r2SCAN+rVV10 predicts that nickel palladium sulfide (NiPdS<sub>4</sub>) in C2/c, #15 has an electronic DOS at the Fermi energy of 0.066 per eV per atom.

r²SCAN gives Ni8Bi8SI in P4 an electronic DOS at the Fermi energy of 0.52 per eV per atom.

r²SCAN gives HfZrMoAu intermetallic in P4mm, #99 an electronic DOS at the Fermi energy of 0.73 per eV per atom.

r²SCAN predicts that AsB<sub>3</sub>Rh<sub>6</sub> in P2<sub>1</sub>/m, #11 has an electronic DOS at the Fermi energy of 0.45 per eV per atom.

r²SCAN gives Zr<sub>2</sub>Zn<sub>2</sub>InGa intermetallic in P-6m2, #187 an electronic DOS at the Fermi energy of 0.36 per eV per atom.

r²SCAN gives HfTiZn4 in F-43m an electronic DOS at the Fermi energy of 0.38 per eV per atom.

r²SCAN gives Ti2ZnAl3 in Cmmm an electronic DOS at the Fermi energy of 0.48 per eV per atom.

r2SCAN+rVV10 gives Ba2YMgTe5 in Cmc21 an electronic DOS at the Fermi energy of 0.61 per eV per atom.

r²SCAN gives SrYMg4 in F-43m an electronic DOS at the Fermi energy of 0.64 per eV per atom.

r²SCAN predicts that yttrium rhodium boride (Y<sub>5</sub>Rh<sub>15</sub>B<sub>4</sub>) in P4/mmm, #123 has an electronic DOS at the Fermi energy of 0.72 per eV per atom.

r²SCAN predicts that Zr6RuO in P-1 has an electronic DOS at the Fermi energy of 0.47 per eV per atom.

r2SCAN+rVV10 gives silver manganese vanadium telluride (Ag<sub>2</sub>MnV<sub>2</sub>Te<sub>6</sub>) in C2/m, #12 an electronic DOS at the Fermi energy of 0.33 per eV per atom.

r²SCAN gives Pd4CuSn in C2/m an electronic DOS at the Fermi energy of 0.39 per eV per atom.

r²SCAN predicts that Ag<sub>3</sub>Bi intermetallic in P6<sub>3</sub>/mmc, #194 has an electronic DOS at the Fermi energy of 0.27 per eV per atom.

r²SCAN predicts that Ru<sub>3</sub>RhGa<sub>4</sub> intermetallic in Pmmm, #47 has an electronic DOS at the Fermi energy of 0.73 per eV per atom.

r²SCAN predicts that yttrium iron silicide (YFeSi<sub>2</sub>) in P2<sub>1</sub>/m, #11 has an electronic DOS at the Fermi energy of 0.37 per eV per atom.

r²SCAN predicts that Ta<sub>8</sub>Fe intermetallic in I4/mmm, #139 has an electronic DOS at the Fermi energy of 1.03 per eV per atom.

r²SCAN predicts that lanthanum magnesium germanide (La<sub>2</sub>MgGe<sub>2</sub>) in P4/mbm, #127 has an electronic DOS at the Fermi energy of 0.34 per eV per atom.

r²SCAN gives Ti4Bi2P in I4/mcm an electronic DOS at the Fermi energy of 0.73 per eV per atom.

r²SCAN predicts that MgIn<sub>2</sub>Ga<sub>2</sub> intermetallic in P4/mbm, #127 has an electronic DOS at the Fermi energy of 0.42 per eV per atom.

r²SCAN gives As<sub>3</sub>C<sub>3</sub>Nb<sub>2</sub>Ta<sub>4</sub> in C2/c, #15 an electronic DOS at the Fermi energy of 0.30 per eV per atom.

r²SCAN gives Ta<sub>2</sub>Ga<sub>2</sub>Al intermetallic in C2/c, #15 an electronic DOS at the Fermi energy of 0.41 per eV per atom.

r2SCAN+rVV10 gives Ag<sub>2</sub>MgSbSe<sub>4</sub> in I-4, #82 an electronic DOS at the Fermi energy of 0.47 per eV per atom.

r²SCAN gives C<sub>4</sub>Hf<sub>8</sub>N<sub>3</sub>O in R-3m, #166 an electronic DOS at the Fermi energy of 0.18 per eV per atom.